Simulation summary

Q: What does GGA-PBEsol give for Ag2 Bi1 K4 Sb1 [Amm2, orthorhombic]?
A: The hole mass (harmonic mean over directions) is 1.327 m_e, the shear modulus (Hill average) is 9.45 GPa, the Young's modulus (Hill average) is 24.26 GPa, the highest zone-centre vibration of the computed cell is 187.6 cm⁻¹, the Poisson's ratio (Hill average) is 0.284 and the longitudinal speed of sound in a polycrystal is 2.691 km/s.

Q: What does vdW-DF-C09 give for CsRbPtBi2 [Cmcm] (remark: doubtful)?
A: The hole mass (harmonic mean over directions) is 0.938 m_e.

Task: estimate the PBEsol+D3 result for Ga2AlAs3 [C2].
Answer: hole mass (harmonic mean over directions) 0.125 m_e

Q: What does PBEsol+D3 give for Ba1 O8 Sn2 Sr3 [Amm2, orthorhombic] (remark: doubtful)?
A: The hole mass (harmonic mean over directions) is 1.388 m_e.

Task: estimate the vdW-DF3-opt2 result for Se5 Ta1 V1 [Pmn2$_{1}$, orthorhombic].
Answer: hole mass (harmonic mean over directions) 0.762 m_e

Q: What does rVV10 give for ZrSn2S5Se [Cm] (remark: doubtful: the gap is so narrow that the bands may be inverted)?
A: The hole mass (harmonic mean over directions) is 0.561 m_e.

Task: estimate the LDA result for La2 O1 Se2 [Cmc2$_{1}$, orthorhombic] (remark: doubtful).
Answer: hole mass (harmonic mean over directions) 0.877 m_e

Q: What does GGA-PBEsol give for Mo1 O12 Sc4 W1 [Amm2, orthorhombic] (remark: doubtful)?
A: The hole mass (harmonic mean over directions) is 1.869 m_e.

Task: estimate the TASK result for O4 Si1 Ti1 [I4$_{1}$md, tetragonal].
Answer: hole mass (harmonic mean over directions) 1.463 m_e

Task: estimate the GAM result for Cd2 Pb8 S3 Se6 Te1 [Pm, monoclinic].
Answer: hole mass (harmonic mean over directions) 0.270 m_e

Q: What does GGA-PBEsol give for Au1 In1 Te2 [I-42m, tetragonal]?
A: The hole mass (harmonic mean over directions) is 0.375 m_e, the shear modulus (Hill average) is 7.08 GPa, the Young's modulus (Hill average) is 18.85 GPa, the elastic constant C11 is 31.65 GPa and the elastic constant C12 is 28.44 GPa.

Task: estimate the MVS result for Cu2 Rb2 S4 Zr1 [C2/m, monoclinic] (remark: doubtful: the gap is so narrow that the bands may be inverted).
Answer: hole mass (harmonic mean over directions) 0.819 m_e

Task: estimate the r2SCAN+rVV10 result for S5 Se1 Sn3 [Cm, monoclinic].
Answer: hole mass (harmonic mean over directions) 0.610 m_e

Task: estimate the MS2 result for Al1 Pt1 Ta1 [F-43m, cubic].
Answer: hole mass (harmonic mean over directions) 0.207 m_e

Task: estimate the r2SCAN+D4 result for CsHgBiF6 [P312] (remark: doubtful).
Answer: hole mass (harmonic mean over directions) 5.208 m_e

Q: What does GGA-PBEsol give for Al2 O3 S3 Si2 [P1, triclinic]?
A: The hole mass (harmonic mean over directions) is 1.164 m_e, the shear modulus (Hill average) is 54.95 GPa, the Young's modulus (Hill average) is 139.4 GPa, the highest zone-centre vibration of the computed cell is 849.9 cm⁻¹, the Poisson's ratio (Hill average) is 0.268 and the longitudinal speed of sound in a polycrystal is 7.670 km/s.